At the r2SCAN-L level, HfNi2Si2 in I4/mmm (at 10 GPa) shows a V/N of 12.8 A^3/atom.
At the GGA-PBEsol level, tetragonal NiRuHfSi2 in I-4m2 shows a C33 of 349.5 GPa, a C44 of 93.10 GPa, a VRH Poisson's ratio of 0.297, a longitudinal sound velocity vl (polycrystalline) of 5.960 km/s, a polycrystalline shear wave velocity of 3.203 km/s and an elastic Debye temperature θD of 440.5 K.
According to GGA-PBEsol, hexagonal InAu3Sb in P-6m2 has a lowest zone-center optical phonon frequency (negative if imaginary) of -41.79 cm^-1.
At the GGA-PBEsol level, cubic TlAuScLi in F-43m shows a V/N of 18.0 A^3/atom.
According to AM05+SOC, cubic YLa3O in Pm-3m (under 2 GPa pressure) has a theoretical bandgap of 0.00 eV.
According to PET-OMat-S (machine-learned potential), HfTi2InC in P4/mmm has a formation energy from the elements of -0.54 eV per atom.
According to r2SCAN meta-GGA, tetragonal InNi5Te in P4/mmm has a theoretical bandgap of 0.00 eV.
At the HSE06 hybrid DFT level, monoclinic CaSr3Se8 in P2 (ε_[001] = +2.4%, uniaxial) (remark: without LO-TO splitting) shows an ω_max(Γ) of 263 cm^-1.
At the GGA-PBEsol level, monoclinic PbThNa2SeS3 in Pm shows a formation energy from the elements of -1.33 eV per atom.
According to HSE06 hybrid DFT, BaNiGe in P4/nmm has a theoretical bandgap of 0.00 eV.
According to GGA-PBEsol, CdSnPAs in I212121 has a formation energy from the elements of -0.09 eV per atom.
According to GGA-PBEsol, CdZn4SeTe4 in R3m (-1.2% biaxial strain in the (10-10) plane) has a lowest zone-center optical phonon frequency (negative if imaginary) of 24.24 cm^-1.
According to SevenNet-0 (machine-learned potential), tetragonal Bi2Ba3O5Se in P4/mmm has a formation energy from the elements of -1.89 eV per atom.
At the DFT-LDA level, ZrPd2Si2 in I4/mmm shows a D(E) averaged from about 0.2 eV below to about 0.2 eV above EF of 0.533 states/eV per atom.
According to HSE06 hybrid DFT, monoclinic In2Cu2S3Te in C2 has a V/N of 23.6 A^3/atom.
At the GGA-PBEsol level, orthorhombic Al3InPAs3 in Pmm2 (under 4 GPa pressure) shows a lowest zone-center optical phonon frequency (negative if imaginary) of 49.39 cm^-1.